First-principles data

When the (11-20) surface of Cd5S3Te2 (R3m) (8.6 Å film) is calculated with GGA-PBEsol, the surface energy σ is 0.3 J/m2.

We ran MACE-MPA-0 (machine-learned potential) on CaPt$_4$Ge$_2$ (001) (P4$_2$/mnm) (3.9 Å slab) and found that its surface energy σ is 1.2 J/m2.

We ran HSE on the (101) surface of Hf5Fe4Cu (P4/mmm) (9.1 Å film) (remark: doubtful: it includes the strain energy of another functional's geometry) and found that its surface energy σ is 2.9 J/m2.

We ran PET-OMAD-S (machine-learned potential) on ordered RuGe$_{0.5}$Si$_{0.5}$ (100) (P2$_1$) (9.5 Å slab) and found that its surface energy σ is 2.0 J/m2.

When the (001) surface of Ba2SnBi2 (Immm) (10.2 Å film) is calculated with r2SCAN+SOC, the surface energy σ is 0.7 J/m2.

We ran r²SCAN on black orthorhombic caesium lead triiodide (010) (9.5 Å slab) and found that its surface energy σ is 0.2 J/m2.

When Mg$_7$In$_2$Ga$_2$ (100) (C2/m) (10.3 Å slab) is calculated with HSE (remark: doubtful: it includes the strain energy of another functional's geometry), the surface energy σ is 0.7 J/m2.

We ran r²SCAN on Ta$_2$VO$_6$ (100) (P4$_2$/mnm) (7.1 Å slab) (remark: not the ground state) and found that its surface energy σ is 1.4 J/m2.

When ordered Sc$_{0.25}$In$_{0.5}$Ga$_{0.25}$N (010) (C2/m) (8.0 Å slab) is calculated with AM05 (remark: doubtful: it includes the strain energy of another functional's geometry), the surface energy σ is 2.0 J/m2.

We ran GGA-PBEsol on PtNiCu$_3$ (110) (Imm2) (4.2 Å slab) and found that its surface energy σ is 1.8 J/m2.

When ordered PbSe$_{0.6}$Te$_{0.4}$ (010) (Immm) (6.3 Å slab) is calculated with PET-OMat-S (machine-learned potential), the surface energy σ is 0.1 J/m2.

We ran r²SCAN on AuZn$_5$ (10-10) (P-62m) (16.5 Å slab) and found that its surface energy σ is 1.0 J/m2.

When Ti$_2$TaMo$_3$ (11-20) (P3m1) (4.5 Å slab) is calculated with HSEsol (remark: doubtful: it includes the strain energy of another functional's geometry), the surface energy σ is 2.9 J/m2.

When LiMoOsAl (110) (F-43m) (4.3 Å slab) is calculated with MS-PBEl (remark: doubtful: it includes the strain energy of another functional's geometry), the surface energy σ is 2.3 J/m2.

When the (100) surface of K2HgGeSe4 (I-42m) (15.9 Å film) is calculated with BLYP (remark: doubtful: it includes the strain energy of another functional's geometry), the surface energy σ is 0.1 J/m2.

We ran r²SCAN on the (001) surface of Nb6Mo5Al (Immm) (20.3 Å film) and found that its surface energy σ is 2.8 J/m2.

When V$_6$Fe$_7$ (10-11) (R-3m) (7.8 Å slab) is calculated with SevenNet-0 (machine-learned potential), the surface energy σ is 2.5 J/m2.

When AgHg$_2$BSe$_4$ (100) (I-4) (8.6 Å slab) is calculated with HSE12 (remark: doubtful: it includes the strain energy of another functional's geometry), the surface energy σ is 0.3 J/m2.

We ran GGA-PBEsol on the (100) surface of Sr4Au2N (I4/mmm) (5.1 Å film) and found that its surface energy σ is 0.5 J/m2.

We ran PET-OMat-S (machine-learned potential) on Ti$_5$V$_7$ (10-10) (P-3m1) (12.9 Å slab) and found that its surface energy σ is 1.9 J/m2.

We ran GGA-PBEsol on CsCrTe$_2$ (11-20) (R-3m) (4.1 Å slab) and found that its surface energy σ is 0.3 J/m2.

We ran DFT-LDA on Rb$_2$PdH$_2$ (110) (I4/mmm) (9.0 Å slab) (remark: doubtful: it includes the strain energy of another functional's geometry) and found that its surface energy σ is 0.3 J/m2.

We ran SG4 on B$_5$P$_2$AsSb$_2$ (100) (C2) (11.5 Å slab) and found that its surface energy σ is 1.9 J/m2.

When YNi$_2$In (10-10) (P6$_3$/mmc) (11.3 Å slab) is calculated with MACE-MPA-0 (machine-learned potential), the surface energy σ is 1.4 J/m2.

We ran GGA-PBEsol on CsTiSeS$_2$ (100) (P-1) (16.1 Å slab) and found that its surface energy σ is 0.3 J/m2.

When Ta$_2$Mo$_3$ (110) (P4/mmm) (4.5 Å slab) is calculated with DFT-LDA (remark: doubtful: it includes the strain energy of another functional's geometry), the surface energy σ is 3.3 J/m2.

We ran r²SCAN on Mg$_3$Ag$_2$Ga$_9$ (010) (C2/m) (9.6 Å slab) and found that its surface energy σ is 0.9 J/m2.

When ZnGa$_4$As$_4$S (11-20) (R3m) (6.0 Å slab) is calculated with HISS+SOC (remark: doubtful: it includes the strain energy of another functional's geometry), the surface energy σ is 0.8 J/m2.

We ran BLYP on RhAl$_3$ (0001) (P6$_3$/mmc) (11.6 Å slab) (remark: doubtful: it includes the strain energy of another functional's geometry) and found that its surface energy σ is 0.8 J/m2.

When W$_7$Co$_6$ (10-11) (R-3m) (4.1 Å slab) is calculated with r²SCAN, the surface energy σ is 3.6 J/m2.

We ran PET-OMat-S (machine-learned potential) on Fe$_2$Al (001) (I4$_1$/amd) (5.6 Å slab) and found that its surface energy σ is 1.6 J/m2.

We ran rev-vdW-DF2 on Ti$_5$NbAl$_6$ (001) (Immm) (17.8 Å slab) (remark: doubtful: it includes the strain energy of another functional's geometry) and found that its surface energy σ is 1.8 J/m2.